Computed values

formula & space group & theory & result \\
\hline
monoclinic Zr$_8$Fe$_2$Zn & C2/m & r²SCAN & EFG V$_{zz}$ (Fe) 3.73 ×10²¹ V/m²; EFG asymmetry (Fe) 0.81; EFG V$_{zz}$ (Zn) 2.12 ×10²¹ V/m²; EFG asymmetry (Zn) 0.69; absolute value of the nuclear quadrupole coupling constant of zinc 6.26 MHz; highest nuclear quadrupole resonance frequency of zinc 1.74 MHz \\
hexagonal Y$_{10}$NiZn$_3$ & P6$_3$/mmc & r²SCAN & ρ × λ (worst axis) 63.0 ×10⁻¹⁶ Ω m² \\
Ba1 La1 Ni1 S3 & Cmcm & r2SCAN+rVV10 shifted to the HSE06 gap & calculated offset of the absorption onset above the band gap 0.24 eV; threshold energy for direct absorption of 10 per micrometer 1.95 eV; absorption coefficient at 589 nm from direct transitions 13 per μm; limiting efficiency of a 0.5-micrometre-thick solar cell based on the direct absorption spectrum 22.7 % \\
Na2Fe(SO4)2·4H2O & P21/c & r2SCAN+U & stiffness coefficient c$_{44}$ 20.8 GPa; stiffness coefficient c$_{55}$ 20.6 GPa; stiffness coefficient c$_{66}$ 26.6 GPa; stiffness coefficient c$_{15}$ -0.6 GPa; stiffness coefficient c$_{25}$ -0.2 GPa; stiffness coefficient c$_{35}$ 2.1 GPa \\
Y8Zn2Ga & C2/m & r²SCAN & intraband plasma frequency 1.78 eV; RMS Fermi velocity 2.15 ×10⁵ m/s; product of resistivity and mean free path 36.4 ×10⁻¹⁶ Ω m²; min. plasma freq. 1.48 eV; max. plasma freq. 2.24 eV; resistivity–mean free path product along the best axis 25.4 ×10⁻¹⁶ Ω m² \\
orthorhombic ScPdAl & Pnma & r²SCAN & ε$_2$ at 0.5 eV excluding the intraband (Drude) term 48; ε$_2$ at 0.75 eV excluding the intraband (Drude) term 44; ε$_2$ at 1 eV excluding the intraband (Drude) term 41; ε$_2$ at 1.25 eV excluding the intraband (Drude) term 30; ε$_2$ at 1.5 eV excluding the intraband (Drude) term 26; ε$_2$ at 2 eV excluding the intraband (Drude) term 21 \\
C8H4O8Pb2 & P-1 & r2SCAN + SOC & VB spin splitting 0.00 meV; valence-band spin-splitting strength α$_v$ 0.00 eV Å; conduction-band spin splitting Δ$_c$ 0.00 meV; linear spin-splitting coefficient of the conduction band 0.00 eV Å \\
rhombohedral Pu$_2$Rh$_3$Ga & R$\bar{3}$m & r²SCAN & atomic volume 17.8 Å³ per atom \\
Sr4Ca8Mg & C2/m & r²SCAN & average Bader volume of Sr 32.7 Å^3; average Bader volume of Ca 47.9 Å^3; average Bader volume of Mg 75.2 Å^3 \\
monoclinic TlCdCoCl$_5$ & C2/c & r2SCAN+U+rVV10 & atomic volume 26.8 Å³ per atom \\
monoclinic AgSeS & P2/m & r²SCAN & ε$_2$ at 3 eV excluding the intraband (Drude) term 2.6; ε$_2$ at 5 eV excluding the intraband (Drude) term 5.8 \\
Ba2CuMgMn2F14 & P-1 & r2SCAN+U & fluorine 2p occupation number per atom 5.7; occupied F 2p band center relative to the valence band maximum -3.71 eV \\
orthorhombic KAuO$_2$ & Pmmm & HSE06 & calculated band-gap energy 2.87 eV \\
monoclinic GaTaO$_4$ & C2/m & r²SCAN & stiffness coefficient c$_{11}$ 273 GPa; stiffness coefficient c$_{12}$ 151 GPa; stiffness coefficient c$_{13}$ 138 GPa; stiffness coefficient c$_{22}$ 348 GPa; stiffness coefficient c$_{23}$ 119 GPa; stiffness coefficient c$_{33}$ 351 GPa \\
triclinic K$_2$As$_2$Se$_3$S & P1 & r2SCAN+rVV10 & density of states effective mass for electrons 1.9 m0; effective conduction band density of states (300 K) 6.5e+19 per cm³; energy offset of the second conduction band from the first 0.40 eV; effective mass of holes 2.5 m0; m$_h$* (DOS) 6.0 m0; 300 K effective density of valence-band states N$_V$ 3.7e+20 per cm³ \\
monoclinic La$_2$NiPtO$_6$ & C2/m & HSE06 & calculated band-gap energy 3.47 eV \\
In3SnS6 & P21/m & r2SCAN+rVV10 & mean net atomic charge of In from Bader analysis 1.42 e; mean net atomic charge of Sn from Bader analysis 1.36 e; mean net atomic charge of S from Bader analysis -0.94 e \\
tetragonal Ti$_4$RuBi$_2$ & I4/mcm & r²SCAN & titanium 3d occupation number per atom 2.9; titanium 3d band centre (filled states only, Fermi level at zero) -1.75 eV; ruthenium 4d occupation number per atom 7.3; ruthenium 4d band centre (filled states only, Fermi level at zero) -3.13 eV; bismuth 6s occupation number per atom 1.7; bismuth 6s band centre (filled states only, Fermi level at zero) -11.38 eV \\
tetragonal MoNi$_{12}$Sn$_3$ & P4/mmm & r²SCAN & formation energy from the elements -0.09 eV per atom \\
BaLaPd2 & P21/m & r²SCAN & stiffness coefficient c$_{46}$ 2.6 GPa \\
Sc2Co12As7 & P-6 & r²SCAN & Sc 3d contribution to N(E$_F$) in states per eV per Sc atom 0.49; Co 3d contribution to N(E$_F$) in states per eV per Co atom 0.41; As 4s contribution to N(E$_F$) in states per eV per As atom 0.012; As 4p contribution to N(E$_F$) in states per eV per As atom 0.19 \\
tetragonal NH$_4$Sb$_4$F$_{13}$ & I$\bar{4}$ & r2SCAN shifted to the HSE06 gap & threshold energy for direct absorption of 1 per micrometer 6.31 eV; calculated offset of the absorption onset above the band gap 0.24 eV; threshold energy for direct absorption of 10 per micrometer 6.56 eV; absorption coefficient at 589 nm from direct transitions 0.00 per μm; limiting efficiency of a 0.5-micrometre-thick solar cell based on the direct absorption spectrum 0.0 % \\
Ti10Ge3Si3 & P-62m & r²SCAN & unscreened plasma energy of the conduction electrons 2.39 eV; minimum Drude plasma frequency over polarization directions 2.11 eV; position of the lowest plasmon resonance 18.40 eV; solar-weighted absorptance of an optically thick sample 46 %; T$_{vis}$ of a 10 nm film 24 %; hyperbolic bandwidth 0.00 eV \\
tetragonal Sc$_4$Rh$_3$Al & P4/mmm & r²SCAN & EFG V$_{zz}$ (Sc) 0.87 ×10²¹ V/m²; EFG asymmetry (Sc) 0.12; absolute value of the nuclear quadrupole coupling constant of scandium 4.64 MHz; highest nuclear quadrupole resonance frequency of scandium 0.993 MHz; EFG V$_{zz}$ (Al) 0.15 ×10²¹ V/m²; EFG asymmetry (Al) 0.00 \\